Calculated properties

S3Ti2 (space group P-31c), neutral V_{Ti} (site 3 of 3), 40-atom cell, Ti-rich / HSE06 (remark: doubtful: it includes the strain energy of another functional's geometry) / formation energy 3.6 eV
InCdTiCl6 (space group P312), (11-20) surface, 13.2 Å film / HSE06 / largest spin moment on one atom 0.870 μB
IrNiSi (space group F-43m), Sb_{Si}, 1 in 8 / rev-vdW-DF2 / density of states within about 0.4 eV of the Fermi level 0.401 states/eV per atom
RuSn3Pb5 (space group Amm2) / vdW-DF2 (remark: doubtful: the cell and its end members may not have kept one structure) / energy of mixing from RuSn8 and RuPb8 in the P-62m structure 16.12 meV/atom